Calculated properties

compound	space group	case	functional	DOS near E$_F$ (about ±0.4 eV) [states/eV per atom]
RuRhPtAl$_3$	#38	neutral Rh$_{\mathrm{Pt}}$ center, supercell of 24 atoms	DFT-HSE06	0.160